Calculated properties

Task: estimate the BLYP result for intermetallic HfCo₂Au (P4/mmm).
Answer: volume 15.1 Å3/atom